DFT results

When a neutral Sc vacancy in ScZn$_{2}$ (P-62m) (supercell of 27 atoms) is calculated with r2SCAN, the DOS near E$_{F}$ (about ±0.4 eV) is 0.573 states/eV per atom.
When a vanadium-for-Zn substitution in zinc telluride (with 25% vanadium) is calculated with revM06, the M$_{tot}$ per cell is 3 μ_B and the largest on-site spin moment is 2.681 μ_B.
When Sr$_{2}$SiF$_{8}$ (C2/m) is calculated with vdW-DF3-opt2 (remark: doubtful: it includes the strain energy of another functional's geometry), the ΔH$_{f}$ is -3.72 eV atom⁻¹.
When the (010) surface of Cs2PdS2 (Immm) (18.4 Å film) is calculated with HSE06, the γ$_{surf}$ is 0.45 J m-2.
We ran r2SCAN+rVV10 on Cu substituting for Ni (site 3 of 3) in Ca2IrNi4Sb3 (C222) (1 in 12) and found that its DOS near E$_{F}$ (about ±0.4 eV) is 0.751 states/eV per atom.
When a S-for-F substitution (site 1 of 3) in NiBiF$_{5}$ (C2/c) (1 of 20 replaced) is calculated with r2SCAN (remark: not the ground state), the substitution energy E$_{sub}$ is 4.38 eV.
When a (001) thin film of ScNiAl$_{2}$ (thickness t ≈ 13 Å) is calculated with HISS, the workfunction is 3.99 eV.
We ran r2SCAN on a Pb-for-Bi substitution in Ba$_{5}$Sn$_{2}$Bi (Fmmm) (1 of 4 replaced) and found that its DOS near E$_{F}$ (about ±0.4 eV) is 0.441 states/eV per atom.